formula & symmetry & case & functional & E$_{f}$ [eV] \\
\hline
orthorhombic KBaPdTaO$_{6}$ & Pnnm & neutral missing O atom, O-rich & r2SCAN+rVV10 & 2.18 \\
monoclinic NiGe(OH)$_{6}$ & P2$_{1}$ & neutral missing O atom, O-rich & r2SCANh & 3.82 \\
Ho2YbN2 & P-3m1 & neutral N vacancy, N-rich & r2SCAN+D4 & 4.59 \\
Ba4LaAsS4 & I4/m & neutral S vacancy, S-rich & r2SCAN+rVV10 & 4.84 \\
orthorhombic ZrNb$_{2}$C$_{2}$ & Immm & neutral missing C atom, C-rich & r2SCAN & 2.68 \\
W6Al2C5 & P63/mmc & neutral Al vacancy, Al-rich & r2SCAN & 2.76 \\
triclinic Ca$_{2}$SnGe$_{3}$O$_{9}$ & P$\bar{1}$ & neutral missing Ge atom, Ge-rich & r2SCAN & 4.47 \\
SrSn2Bi & R-3m & neutral Bi vacancy, Bi-rich & r2SCAN+rVV10 & 0.42 \\